Calculated properties

PET-OMAD-S (machine-learned potential) run on orthorhombic hafnium scandium nitride Hf3ScN (Cmcm, No. 63) finished: enthalpy of formation = -0.78 eV atom⁻¹
DFT-PBEsol run on trigonal CaAl2Si2O8 (P-3, No. 147) finished: enthalpy of formation = -3.04 eV atom⁻¹ [experimental value: CaAl2Si2O8 (anorthite, P-1): formation enthalpy = -4234 kJ/mol, or -3.3756 eV/atom (298.15 K)]
DFT-PBEsol run on monoclinic potassium rubidium silver antimonide K3RbAg2Sb2 (Pm, No. 6) finished: enthalpy of formation = -0.37 eV atom⁻¹
DFT-PBEsol run on monoclinic magnesium cadmium vanadium oxide MgCdVO4 (Cm, No. 8) finished: enthalpy of formation = -1.99 eV atom⁻¹
rev-vdW-DF2 run on LiIrS2 (P-3m1) finished: enthalpy of formation = -0.87 eV atom⁻¹
DFT (LDA) run on trigonal Pt3Au2 intermetallic (P-3m1, No. 164) finished: enthalpy of formation = 0.05 eV atom⁻¹
OFR2 run on trigonal MgIr2Sn2 intermetallic (P-3m1, No. 164) finished: enthalpy of formation = -0.34 eV atom⁻¹
DFT-HSE06 run on cubic NbCo4Al intermetallic (F-43m, No. 216) finished: enthalpy of formation = 0.28 eV atom⁻¹
RPA@r²SCAN run on trigonal CsGaAsH (P3m1, No. 156) finished: enthalpy of formation = -0.46 eV atom⁻¹
SevenNet-l3i5 (machine-learned potential) run on monoclinic Na4AuIBrCl (P2/m, No. 10) finished: enthalpy of formation = -1.23 eV atom⁻¹
rVV10 run on tetragonal RhPdZnAl intermetallic (P4mm, No. 99) finished: enthalpy of formation = -0.74 eV atom⁻¹
DFT-HSE06 run on orthorhombic Sn5Ge2Si3 (Imm2, No. 44) finished: enthalpy of formation = 0.13 eV atom⁻¹
DFT-r2SCAN run on trigonal Mg2Zn4Se3Te3 (P3m1, No. 156) finished: enthalpy of formation = -0.85 eV atom⁻¹
vdW-DF2 run on monoclinic RbKPdBr2Cl2 (P2/m, No. 10) finished: enthalpy of formation = -1.55 eV atom⁻¹
DFT-PBEsol run on La5ScIn2N2 (I4/mmm) finished: enthalpy of formation = -0.94 eV atom⁻¹
DFT-PBEsol run on monoclinic Sr2Ca2Mg2Sb2AsP (Cm, No. 8) finished: enthalpy of formation = -1.00 eV atom⁻¹